Compound; Space group; Theory; Inverse range of the dielectric screening [Å⁻¹]
Ruddlesden–Popper Cs2SnI2Cl2; I4/mmm; a fit to the RPA's screening (on r²SCAN's bands); 1.10